| crystal | method | remark | result |
|---|---|---|---|
| SnS, doped with 10^17.5 cm⁻³ Na, grown at 300 °C with anion share 1 | Our DFT code (r2SCAN) | - | log10 p (cm^-3) 19.44; thermodynamic supersaturation -0.409 eV |
| Ge with 10% Si, doped with 10^20.45 cm⁻³ Ga and 10^20 cm⁻³ Sb, grown at 900 °C | Our DFT code (r2SCAN) | - | log10 p (cm^-3) 20.26; acceptor level E_A 0.0116 eV; log₁₀ of the solute saturation concentration in cm⁻³ 20.97 |
| germanium grown at 900 °C with gallium and tin doping concentrations of 10^20.45 and 10^20.7 cm⁻³ | HSE (25% exact exchange in Si, 33% in Ge) defect energies in mass action | - | log10 p (cm^-3) 20.45; log₁₀ of the solute saturation concentration in cm⁻³ 20.72 |
| WS2, doped with 10^20.67 cm⁻³ Ta, grown at 900 °C with anion share 0.6 | VASP (PBEsol) | - | log10 p (cm^-3) 20.67; thermodynamic supersaturation -0.149 eV |
| Si, doped with 10^19 cm⁻³ Ga, grown at 1000 °C | VASP (PBEsol with hybrid band edges) | - | log10 p (cm^-3) 19.00; log10 of the compensating charge concentration in cm⁻³ 13.07; thermodynamic supersaturation -0.308 eV |
| WSe2–WS2 alloy (10% WS2) doped with Nb to 10^19.42 cm⁻³ and grown at 800 °C at anion share 0 | VASP (PBEsol with hybrid band edges) | - | log10 p (cm^-3) 18.53; log₁₀ of the solute saturation concentration in cm⁻³ 20.28; thermodynamic supersaturation -0.440 eV |
| GaAs, doped with 10^17 cm⁻³ Sn, grown at 600 °C with anion share 0 | Our DFT code (r2SCAN) | - | log10 p (cm^-3) 16.87; acceptor level E_A 0.0916 eV; thermodynamic supersaturation -0.298 eV |
| 10^18.31 cm⁻³ P-doped GaSe from growth at 620 °C and anion share 1 | HSE06 defect energies in mass action | - | log10 p (cm^-3) 15.98; log10 of the compensating charge concentration in cm⁻³ 14.33; thermodynamic supersaturation 0.582 eV |
| 10^18.3 cm⁻³ Mg-doped GaP from growth at 1000 °C and anion share 0.94 | Our DFT code (r2SCAN) | - | log10 p (cm^-3) 18.20; acceptor level E_A 0.0392 eV; thermodynamic supersaturation -0.0662 eV |
| 10^18 cm⁻³ Zn-doped GaSb from growth at 700 °C and anion share 1 | Our DFT code (r2SCAN) | - | log10 p (cm^-3) 18.08; acceptor level E_A 0.0106 eV; log₁₀ of the solute saturation concentration in cm⁻³ 20.84; thermodynamic supersaturation -1.16 eV |
| AlAs, doped with 10^18.4 cm⁻³ Be, grown at 450 °C with anion share 0.55 | Our DFT code (r2SCAN) | - | log10 p (cm^-3) 18.20; acceptor level E_A 0.0578 eV; thermodynamic supersaturation 0.0460 eV |
| 10^20.7 cm⁻³ Nb-doped MoS2 from growth at 1100 °C and anion share 1 | VASP (PBEsol with hybrid band edges) | - | log10 p (cm^-3) 20.70; acceptor level E_A 0.177 eV; thermodynamic supersaturation 0.201 eV |
| 675 °C-annealed MoS2 with a WS2 content of 30% and niobium doping of 10^20.7 cm⁻³ (growth conditions: 1100 °C, anion share 1, 10^−4 bar hydrogen) | VASP (PBEsol) | hydrogen from H2 or its compound with the anion, whichever gives it the lower chemical potential | log10 p (cm^-3) 20.70; acceptor level E_A 0.102 eV; log₁₀ of the solute saturation concentration in cm⁻³ 20.88; thermodynamic supersaturation -0.144 eV |
| arsenic-doped ZnTe with a dopant concentration of 10^18.1 cm⁻³, annealed at 500 °C after growth at 1000 °C, an anion share of 0.23 and a hydrogen partial pressure of 10^−1 bar | VASP (PBEsol with hybrid band edges) | - | log10 p (cm^-3) 17.93; log10 of the compensating charge concentration in cm⁻³ 15.82; thermodynamic supersaturation -0.742 eV |
| ZnTe, doped with 10^16.7 cm⁻³ Cu, grown at 700 °C with anion share 0.75 | Our DFT code (r2SCAN) | - | log10 p (cm^-3) 18.16; acceptor level E_A 0.0873 eV; log₁₀ of the solute saturation concentration in cm⁻³ 20.14; thermodynamic supersaturation -1.05 eV |
| CdTe–ZnTe alloy (50% ZnTe) doped with Li to 10^17 cm⁻³ and grown at 1000 °C at anion share 0.65 | VASP (PBEsol) | - | log10 p (cm^-3) 18.76; acceptor level E_A 0.0472 eV; log₁₀ of the solute saturation concentration in cm⁻³ 21.26; thermodynamic supersaturation -1.14 eV |